{"formula": "amorphous Al2O3 with 7.2 OH per 100 Å² of surface", "case": "reaction MoCl5 → MoCl4* + Cl* at a full inhibitor layer of benzoic acid (bound by PhCOOH + OH* → C7H5O2* + H2O; 4.5 per nm²), 1.11 nm² cell, gas at 10 Pa", "xc": "transition-state theory on HSE06-D3(BJ)//r²SCAN+rVV10", "remark": "not checked against measurements; from a constrained structure, not a true saddle; its electronic state is in doubt; one patch of a glass that a learned potential made; the slab has a lower form; with estimated vibrations", "log10 of the forward rate constant from the adsorbed state (s⁻¹) at 400 °C": -24.5}
{"formula": "TiN(100) (clean surface)", "case": "reaction Y(MeCp)3 → Y(MeCp)2* + MeCp* (Y(MeCp)3 = tris(methylcyclopentadienyl)yttrium) at a full inhibitor layer of butanethiol (bound by BuSH → C4H9S* + ½ H2; 5.6 per nm²), 1.78 nm² cell, gas at 10 Pa", "xc": "transition-state theory on optB88-vdW//r²SCAN+rVV10", "remark": "not checked against measurements; a structure isn't fully relaxed; a surface atom is drawn up, over an unknown barrier; from a constrained structure, not a true saddle; its electronic state is in doubt; the reference layer relaxed to a lower form; with estimated vibrations", "log10 of the forward rate constant from the adsorbed state (s⁻¹) at 250 °C": -66.8}
{"formula": "clean (111) facet of Cu", "case": "reaction [C4H10Si]H* + Ru(EtCp)2 → [C4H10Si]Ru(EtCp)* + EtCpH (Ru(EtCp)2 = bis(ethylcyclopentadienyl)ruthenium) at a full inhibitor layer of butylsilane (bound by SiH3(nBu) → SiC4H11* + ½ H2; 6.1 per nm²), 1.48 nm² cell, gas at 10 Pa", "xc": "transition-state theory on rev-vdW-DF2//r²SCAN+rVV10", "remark": "not checked against measurements; from a constrained structure, not a true saddle; with estimated vibrations", "log10 of the forward rate constant from the adsorbed state (s⁻¹) at 250 °C": -83.7}
{"formula": "clean (0001) facet of Ru", "case": "reaction MeSO3H → O3SMe* + H* (by O-H scission; MeSO3H = methanesulfonic acid), 1.01 nm² cell, gas at 10 Pa", "xc": "transition-state theory on rev-vdW-DF2//r²SCAN+rVV10", "remark": "this method missed its lab check on sticking probabilities; a lower, reacted state exists", "log10 of the forward rate constant from the adsorbed state (s⁻¹) at 250 °C": 13.0, "log10 of the reverse rate constant in s⁻¹ at 250 °C": -1.1, "log10 of the reaction probability at 250 °C": 0.0}
{"formula": "clean (0001) facet of Co", "case": "reaction Ru(EtCp)2 → Ru(EtCp)* + EtCp* (Ru(EtCp)2 = bis(ethylcyclopentadienyl)ruthenium) at a full inhibitor layer of acetic acid (bound by AcOH → C2H3O2* + ½ H2; 6.8 per nm²), less one molecule per cell,, 1.47 nm² cell, gas at 10 Pa", "xc": "transition-state theory on rev-vdW-DF2//r²SCAN+rVV10", "remark": "not checked against measurements; from a constrained structure, not a true saddle; the inhibitors move aside, over an unknown barrier; with estimated vibrations", "log10 of the forward rate constant from the adsorbed state (s⁻¹) at 250 °C": -30.5}
{"formula": "amorphous SiO2 with 4.1 OH per 100 Å² of surface", "case": "reaction O-H* + Ir(MeCp)(chd) → O-Ir(MeCp)(chd·H)* (Ir(MeCp)(chd) = (1,3-cyclohexadiene)(methylcyclopentadienyl)iridium) at a full inhibitor layer of (dimethylamino)trimethylsilane (bound by SiMe3(NMe2) + H* → SiC3H9* + C2H7N; 2.8 per nm²), 1.45 nm² cell, gas at 10 Pa", "xc": "transition-state theory on HSE06-D3(BJ)//r²SCAN+rVV10", "remark": "not checked against measurements; from a constrained structure, not a true saddle; one patch of a glass that a learned potential made; the slab has a lower form; with estimated vibrations", "log10 of the forward rate constant from the adsorbed state (s⁻¹) at 250 °C": -41.7}
{"formula": "a-Si3N4 with 4.3 NH2/nm² and 4.3 NH/nm²", "case": "reaction N-H* + Ru(EtCp)2 → N-Ru(EtCp)* + EtCpH (Ru(EtCp)2 = bis(ethylcyclopentadienyl)ruthenium) at a full inhibitor layer of octylphosphonic acid (bound by OctPO3H2 + NH2* → PC8H18O3* + NH3; 4.3 per nm²), less one molecule per cell,, 1.16 nm² cell, gas at 10 Pa", "xc": "transition-state theory on rev-vdW-DF2//r²SCAN+rVV10", "remark": "not checked against measurements; from a constrained structure, not a true saddle; its edge-sharing tetrahedra may be unusually reactive; one patch of a glass that a learned potential made; the reference layer relaxed to a lower form; the slab has a lower form; with estimated vibrations", "log10 of the forward rate constant from the adsorbed state (s⁻¹) at 250 °C": -53.5}
{"formula": "a-WO3 surface (4.1 OH nm⁻²) representing the native oxide of tungsten", "case": "reaction Ru(PhEt)(Et-chd) → C16H21Ru* + H* (by C-H scission; Ru(PhEt)(Et-chd) = (1-ethyl-1,4-cyclohexadiene)(ethylbenzene)ruthenium), 1.46 nm² cell, gas at 10 Pa", "xc": "transition-state theory on optB88-vdW//r²SCAN+rVV10", "remark": "r2SCAN+rVV10 missed its lab check on sticking probabilities; a lower path may exist; an electron probably moves on adsorption; crowded by its periodic images; one patch of a glass that a learned potential made; the adsorbed molecule is an ion; the path was followed in a higher electronic state; with estimated vibrations", "log10 of the forward rate constant from the adsorbed state (s⁻¹) at 250 °C": -1.1}
{"formula": "hydroxylated monoclinic ZrO2(-111), with 4.5 bridging OH per nm², carrying the product of Ru(dmbd)(CO)3 → Ru(dmbd)(CO)2* + CO", "case": "reaction Ru(dmbd)(CO)2* + H2 → Ru(dmbd)(CO)(H2)* + CO, 1.33 nm² cell, gas at 10 Pa", "xc": "transition-state theory on HSE06-D3(BJ)//r²SCAN+rVV10", "remark": "not checked against measurements", "log10 of the forward rate constant from the adsorbed state (s⁻¹) at 250 °C": -5.3}
{"formula": "clean NiSi(010) (Pnma setting, b the shortest axis)", "case": "reaction RuCp2 → Ru(C5H5)* + C5H5* (RuCp2 = bis(cyclopentadienyl)ruthenium), 1.13 nm² cell, gas at 10 Pa", "xc": "transition-state theory on rev-vdW-DF2//r²SCAN+rVV10", "remark": "this method missed its lab check on sticking probabilities; a higher saddle may lie on the way; a structure isn't fully relaxed; crowded by its periodic images; the adsorbed molecule has a nearly broken bond; the path was followed in a higher electronic state; the slab has a lower form", "log10 of the forward rate constant from the adsorbed state (s⁻¹) at 250 °C": -0.6}
{"formula": "clean (110) facet of W", "case": "reaction Hf(NMe2)4 → C8H23HfN4* + H* (by C-H scission; Hf(NMe2)4 = tetrakis(dimethylamido)hafnium) at a full inhibitor layer of imidazole (bound by imidazole → C3H3N2* + ½ H2; 6.1 per nm²), less one molecule per cell,, 1.48 nm² cell, gas at 10 Pa", "xc": "transition-state theory on rev-vdW-DF2//r²SCAN+rVV10", "remark": "not checked against measurements; the inhibitors move aside, over an unknown barrier; with estimated vibrations", "log10 of the forward rate constant from the adsorbed state (s⁻¹) at 250 °C": -8.6}
{"formula": "amorphous HfO2 with 6.7 OH per 100 Å² of surface", "case": "reaction Ge2H6 → GeH2(GeH3)* + H*, 1.19 nm² cell, gas at 10 Pa", "xc": "transition-state theory on ωB97M-V//r²SCAN+rVV10", "remark": "r2SCAN+rVV10 missed its lab check on sticking probabilities; one patch of a glass that a learned potential made; other bonds change too; with estimated vibrations", "log10 of the forward rate constant from the adsorbed state (s⁻¹) at 250 °C": -2.7}
{"formula": "amorphous MoO3 with 4.1 OH per nm² (a model of molybdenum's native oxide)", "case": "reaction O-H* + Ru(EtCp)2 → O-Ru(EtCp)* + EtCpH (Ru(EtCp)2 = bis(ethylcyclopentadienyl)ruthenium) at a full inhibitor layer of 3-hexyne (bound by hexyne + H* → C6H11*; 2.7 per nm²), 1.46 nm² cell, gas at 10 Pa", "xc": "transition-state theory on HSE06-D3(BJ)//r²SCAN+rVV10", "remark": "not checked against measurements; a higher saddle may lie on the way; a lower path may exist; from a constrained structure, not a true saddle; one patch of a glass that a learned potential made; with estimated vibrations", "log10 of the forward rate constant from the adsorbed state (s⁻¹) at 250 °C": -15.4}
{"formula": "amorphous Ta2O5 with 4.7 OH per 100 Å² of surface", "case": "reaction O-H* + MoCl5 → O-MoCl4* + HCl at a full inhibitor layer of butanethiol (bound by BuSH + OH* → C4H9S* + H2O; 3.1 per nm²), less one molecule per cell,, 1.27 nm² cell, gas at 10 Pa", "xc": "transition-state theory on optB88-vdW//r²SCAN+rVV10", "remark": "not checked against measurements; from a constrained structure, not a true saddle; one patch of a glass that a learned potential made; the products lie above the transition state; the slab has a lower form; with estimated vibrations", "log10 of the forward rate constant from the adsorbed state (s⁻¹) at 400 °C": 5.7}
{"formula": "clean (110) facet of Mo", "case": "reaction [C5H14NSi]* + Mo(MeCp)(CO)2(NO) → MeCp* + [C5H14NSi]Mo(CO)2(NO)* (Mo(MeCp)(CO)2(NO) = dicarbonyl(methylcyclopentadienyl)(nitrosyl)molybdenum) at a full inhibitor layer of (dimethylamino)trimethylsilane (bound by SiMe3(NMe2) → SiC5H14N* + ½ H2; 2.0 per nm²), 1.54 nm² cell, gas at 10 Pa", "xc": "transition-state theory on rev-vdW-DF2//r²SCAN+rVV10", "remark": "not checked against measurements; from a constrained structure, not a true saddle; with estimated vibrations", "log10 of the forward rate constant from the adsorbed state (s⁻¹) at 250 °C": -10.9}
{"formula": "w-CoO(0001) with a bridging OH density of 5.7 × 10¹⁴ cm⁻² (Co native oxide model)", "case": "reaction HfCl4 → HfCl3* + Cl* at a full inhibitor layer of 3-hexyne (bound by hexyne + H* → C6H11*; 2.8 per nm²), 1.40 nm² cell, gas at 10 Pa", "xc": "transition-state theory on optB88-vdW//r²SCAN+rVV10", "remark": "not checked against measurements; from a constrained structure, not a true saddle; the top may be a constrained point on the way into the layer; the top of the way in, as none of the reaction's own was located; this method nearly closes the oxide's gap; with estimated vibrations", "log10 of the forward rate constant from the adsorbed state (s⁻¹) at 250 °C": 6.3}
{"formula": "bare cubic TaN(100), distorted", "case": "reaction MoO2(acac)2 → C10H13MoO6* + H* (by C-H scission, with the H going to the surface's N; MoO2(acac)2 = bis(acetylacetonato)dioxomolybdenum), 1.54 nm² cell, gas at 10 Pa", "xc": "transition-state theory on optB88-vdW//r²SCAN+rVV10", "remark": "r2SCAN+rVV10 missed its lab check on sticking probabilities; a structure isn't fully relaxed; crowded by its periodic images; its electronic state is in doubt; other bonds change too; the adsorbed molecule has a nearly broken bond; the ideal slab's distortion is peculiar to this cell; with estimated vibrations", "log10 of the forward rate constant from the adsorbed state (s⁻¹) at 250 °C": 3.0}
{"formula": "Si0.5Ge0.5(100) surface in which each Si–Ge dimer has OH on Si and H on Ge, with the OH alternating between the two sides of the row", "case": "reaction O-[C3H9Si]* + MoCl5 → O-MoCl4* + [C3H9Si]Cl at a full inhibitor layer of (dimethylamino)trimethylsilane (bound by SiMe3(NMe2) + H* → SiC3H9* + C2H7N; 3.3 per nm²), less one molecule per cell,, 1.22 nm² cell, gas at 10 Pa", "xc": "transition-state theory on rev-vdW-DF2//r²SCAN+rVV10", "remark": "not checked against measurements; an electron may have moved between the precursor and the surface; one random arrangement of the alloy; with estimated vibrations", "log10 of the forward rate constant from the adsorbed state (s⁻¹) at 400 °C": -5.2}
{"formula": "clean CoSi2(111) surface with Si-Co-Si trilayer termination", "case": "reaction [C5H14NSi]* + Ru(tmm)(CO)3 → [C5H14NSi]Ru(tmm)(CO)2* + CO (Ru(tmm)(CO)3 = tricarbonyl(trimethylenemethane)ruthenium) at a full inhibitor layer of (dimethylamino)trimethylsilane (bound by SiMe3(NMe2) → SiC5H14N* + H*; 2.7 per nm²), 1.10 nm² cell, gas at 10 Pa", "xc": "transition-state theory on rev-vdW-DF2//r²SCAN+rVV10", "remark": "not checked against measurements; from a constrained structure, not a true saddle; with estimated vibrations", "log10 of the forward rate constant from the adsorbed state (s⁻¹) at 250 °C": -23.8}